Formula; Case; Theory; Remark; IAO-derived net atomic charge q(N) in the ground state [e]
Si3N4-covered Si(111); "N atom (bonded to 1 H at 1.02 Å and 2 Si at 1.71 to 1.76 Å; 2.9 Å from the defect's centre; 5.6 Å into the amorphous Si3N4 from the other interface) at an N vacancy (charge +1; 3.6 Å into the amorphous Si3N4 from the interface) in a stack"; HSE06 hybrid DFT; "one small model of the interface; atoms move off their sites"; -1.00
Al0.25Ga0.75N(0001)–Al2O3 interface structure; "N atom (bonded to 2 Ga at 1.87 to 1.98 Å and 2 Al at 1.92 to 1.94 Å; 3.3 Å from the defect's centre; 4.1 Å into the Al0.25Ga0.75N from the interface at the Ga face (0001) of Al0.25Ga0.75N) at an N vacancy (charge +3; 4.0 Å into the Al0.25Ga0.75N from the interface at the Ga face (0001) of Al0.25Ga0.75N) in a stack"; HSE06 hybrid DFT; "one small model of the interface; the glass has partly ordered"; -0.94
Al2O3-covered Ge(001); "added N atom (bonded to 3 Ge at 1.89 to 2.00 Å; 1.1 Å into the Ge from the interface) at a Ge dangling bond (backed by three Ge) with N in place of the Ge (charge -1; spin moment 1 μB; 1.1 Å into the Ge from the interface) in a stack"; HSE06 hybrid DFT; one small model of the interface; -0.84
SiO2/4H-SiC(11-20) stack; "added N atom (bonded to 3 Si at 1.78 to 1.79 Å; 2.5 Å into the 4H-SiC from the interface) at N on C's site with added H (charge 0; 2.1 Å into the 4H-SiC from the interface) in a stack"; HSE06 hybrid DFT; one small model of the interface; -1.05